Calculations on Mn at a Co site of the [001] Σ5 (310) symmetric tilt grain boundary in C1 (CaF2-type) CoSi2 (one impurity atom per 0.89 nm²) with DFT-r2SCAN (remark: not checked against measurements; the host has moments that may be an artifact; the fracture surfaces are metastable) yield a ΔW_sep per solute atom (Rice-Wang), solute at the most stable site of either fracture surface, negative for embrittlement of -0.34 eV, a ΔW_sep (solute at its lowest-energy fracture-surface site) of -0.06 J m-2 and an E(solute at its most stable site on either fracture surface) − E(solute substituted in bulk CoSi2) of -1.84 eV.